Ag₂Zn₃F₈ (C2/m) was studied in r²SCAN, where its maximum polar LO phonon wavenumber equals 455 1/cm. Within r2SCAN and HSE06, Ag₂FeSiS₄ (Pc) is found to have a maximum polar LO phonon wavenumber of 531 1/cm. Ba₃Bi₂(PO₄)₄ (C2/c) was studied in r²SCAN, where its maximum polar LO phonon wavenumber equals 1183 1/cm. Within r²SCAN, Ca3Al3N5 (P-1) is found to have a maximum polar LO phonon wavenumber of 873 1/cm. Within r2SCAN+U and HSE06, FeVSbO₆ (P4₂nm) is found to have a maximum polar LO phonon wavenumber of 802 1/cm. AgIrF₇ (Pnma) was studied in PBEsol+U, where its maximum polar LO phonon wavenumber equals 707 1/cm. AgMgCrF₆ (P3̄1c) was studied in r2SCAN+U and HSE06, where its maximum polar LO phonon wavenumber equals 616 1/cm. Ca3Ti2O7 (Cmc21) was studied in r²SCAN, where its maximum polar LO phonon wavenumber equals 792 1/cm. LiMoO₂(PO₄) (P2₁/c) was studied in r²SCAN, where its maximum polar LO phonon wavenumber equals 1143 1/cm. Within r2SCAN and r2SCAN+rVV10, BaPdTe (I4₁md) is found to have a maximum polar LO phonon wavenumber of 162 1/cm. Within r2SCAN and HSE06, post-perovskite CaRuO₃ is found to have a maximum polar LO phonon wavenumber of 788 1/cm. Na2Fe(SO4)F3 (P21/m) was studied in r2SCAN+U and HSE06, where its maximum polar LO phonon wavenumber equals 1269 1/cm. K3PS4 (Pnma) was studied in r2SCAN and r2SCAN+rVV10, where its maximum polar LO phonon wavenumber equals 577 1/cm. Within r2SCAN and r2SCAN+rVV10, SnTe (Pnma) is found to have a maximum polar LO phonon wavenumber of 148 1/cm. In experiments on SnTe (rock salt, Fm-3m), the zone-centre LO phonon is 17.2 meV (4 K). Y₃AlSe₆ (Cmc2₁) was studied in r2SCAN and r2SCAN+rVV10, where its maximum polar LO phonon wavenumber equals 397 1/cm. Within r²SCAN, Cu3P11 (Cm) is found to have a maximum polar LO phonon wavenumber of 498 1/cm.